## (Sc, F) co-substituted perovskite SrTiO3 (1 Sc on Ti sites and 1 F on O sites per 8 formula units), stress-free monoclinic Cm phase, most stable ordering found, pseudocubic frame with a ≤ b ≤ c
PBEsol on r²SCAN+rVV10 geometries results
remark: not checked against measurements
average BEC of F along a: -1.36 e
average Born effective charge of F along the b axis: -1.36 e
mean Born effective charge Z*_cc of F: -2.39 e